Computed values

dimerized silicon (100)-(2×1) with one Si–H bond per dimer atom, reaction Si-H* + In(acac)3 → Si-In(acac)2* + Hacac (ligand exchange on a hydrogen-ended surface), 1.18 nm² supercell / r²SCAN+rVV10 (remark: crowded by its periodic images) / saddle-point distance R(H···O) of the bond formed in the reaction: 1.45 angstrom / saddle-point distance R(In···Si) of the bond formed in the reaction: 2.91 angstrom / TS bond length of the scissile Si-H bond: 1.71 angstrom / interatomic In-O distance at the TS for the shorter of two bonds that break: 2.17 angstrom / interatomic In-O distance at the TS for the longer of two bonds that break: 3.14 angstrom / transition-state ν$_{imag}$ (lower bound): 1000 cm^-1